First-principles data

- Tb5Pr4Fe4Hg5 [P4/mmm]: PBE formation energy -0.15 eV atom⁻¹
- Nb3CS2 [P-3m1]: PBEsol formation energy -0.76 eV atom⁻¹
- KNaH2S2 [Pm]: PET-OMat-S (machine-learned potential) formation energy -0.73 eV atom⁻¹
- HfZrTiO6 [P3m1]: PBE formation energy -3.20 eV atom⁻¹
- GaAlSe3 [Cm]: PW91 formation energy -0.64 eV atom⁻¹
- GaS [R-3m]: PBE+D3(BJ) formation energy -0.73 eV atom⁻¹; vs experimental value: GaS (P63/mmc): formation enthalpy = -46.4 kcal/mol (298 K, combustion calorimetry)
- Hf2ZrTiO8 [P2]: PBEsol (remark: doubtful: it includes the strain energy of another functional's geometry) formation energy -3.45 eV atom⁻¹
- In4Te2SeS [Pm]: SCAN (remark: doubtful: it includes the strain energy of another functional's geometry) formation energy -0.51 eV atom⁻¹